1. half-Heusler YNiBi (F-43m, #216), compare: mixture: PBEsol against the same mixture energy above the competing phase assemblage at the GGA-PBEsol level -89 meV atom⁻¹
2. tetragonal Cs2Rh2AuBi2 (I4/mmm, #139): r2SCAN meta-GGA transport spin polarisation Pt (negative for minority spin) 0.0 %, minimum plasma frequency over all directions 1.43 eV, free-carrier plasma frequency along the direction where it is highest 2.80 eV, resistivity × mean free path (ρλ) 45.9 10⁻¹⁶ Ω m², resistivity–mean free path product along the most favorable axis 34.2 10⁻¹⁶ Ω m², resistivity scaling figure of merit ρ0 × λ (worst axis) 146.8 10⁻¹⁶ Ω m²
3. Ag3TaTe4 (P-43m): r2SCAN+rVV10 magnetization M 0.00 μB per atom
4. KLi3TiSe4 (R3m): r2SCAN+rVV10 energy relative to the most stable decomposition products 15 meV atom⁻¹